Simulation summary

Compound  Space group  Case  Functional  Result
Ca4S5Sr  R-3m  -  optB88-vdW  theoretical band gap 2.28 eV
CuO4Sn3  Pmm2  nanosheet, 2-layer  PBE+D3(BJ)  theoretical band gap 0.00 eV
KNi2Se2  I4/mmm  (100) surface, 3.9 Å film  PBEsol  mean distance to the nearest neighbour 2.441 Å; distance between the film's outermost nuclei 3.032 Å; shortest distance between two atoms 2.226 Å
B27-titanium monoboride(001) slab  -  9.1 Å thick film  LDA  work function 3.90 eV